First-principles data

Task: estimate the r2SCAN+D3(BJ) result for CoZnI3Br (P1).
Answer: formation energy -0.76 eV/atom

Task: estimate the r²SCAN result for NaHg2AlS4 (I-42m, no. 121).
Answer: formation energy -0.82 eV/atom

In experiments on NiSi2 (Fm-3m), the formation enthalpy is -94.2 kJ/mol (298 K).
Q: What does MS-PBEl give for NiSi2 (Pnnm, no. 58)?
A: The formation energy is -0.16 eV/atom.

Q: What does PET-OMat-S (machine-learned potential) give for IrCoSi2 (Pmn21, no. 31)?
A: The formation energy is -0.59 eV/atom.